DFT results

r²SCAN gives rhombohedral PdPt$_4$S$_8$ (R$\bar{3}$m, No. 166) (at 600 K) a median speed (heat carriers along the worst direction) of 1.5 km/s and a median lifetime (heat carriers along the worst direction) of 4.0 ps.
r²SCAN+rVV10 gives rhombohedral CuAlP$_2$Se$_6$ (R3, No. 146) (at 600 K) a frequency below which heat is carried (50%) of 32 cm-1 and a frequency below which heat is carried (90%) of 80 cm-1.